1. cubic MgTiIrAl (F4̄3m), Si_Al center, at the defect's most favorable μ limit: r²SCAN with HSE06 band edges formation energy with Fermi level at valence band top (charge +1) 0.11 eV, formation energy with Fermi level at valence band top (charge 0) 1.72 eV
2. monoclinic SmMoO₄F (P2₁/c), (102̄) surface, top layer O, then F and 2 O, from the bulk band edges: r2SCAN meta-GGA (remark: 4f levels left out) electron affinity 3.81 eV
3. hexagonal BaPd₅ (P6/mmm), (101̄1) surface, top layer a half layer of Pd, then Pd and BaPd₂: r2SCAN meta-GGA work function 3.96 eV
4. trigonal BaBiSbO₆ (P3̄1c), V_Sb center: r²SCAN with HSE06 band edges unpaired electrons (charge +3) 4, unpaired electrons (charge +2) 1, unpaired electrons (charge 0) 1, unpaired electrons (charge -1) 0.00, unpaired electrons (charge -2) 1, unpaired electrons (charge -3) 0.00
5. triclinic C₃₀H₂₈Co₂N₆O₁₀ (P1̄): r²SCAN+rVV10 exfoliation energy 21.6 meV/Å², exfoliation energy 41 meV/atom, exfoliation energy without relaxing the layer 26.9 meV/Å², layer ionisation energy 4.37 eV
6. LiTa₀.₈₇₅Nb₀.₁₂₅O₃ (R3c), random solid solution: HSE06 hybrid DFT gaps to the conduction edge at other points (zone-boundary point k = (0, 0.5, 1)) 5.34 eV, gaps to the conduction edge at other points (near k = (0, 0.12, 0.01)) 5.35 eV, gaps to the conduction edge at other points (near k = (0.23, 0.38, 1)) 5.40 eV, gaps to the conduction edge at other points (near k = (0.26, 0.27, 0.64)) 5.47 eV, gaps to the conduction edge at other points (near k = (0.23, 0.13, 0.13)) 5.54 eV
7. monoclinic BaNbF₇ (P2₁/m), (101̄) surface, top layer F, then 2 F, from the bulk band edges: HSE06 hybrid DFT ionization potential 10.86 eV
8. orthorhombic V₂O₅ (Pmmn), S_O center, reduced coordinates (0.25, 0.1, 0.49), position 4e: r²SCAN+rVV10 with HSE06 band edges (remark: further charges may be stable) emission width at 300 K (hole capture at charge 0) 0.58 eV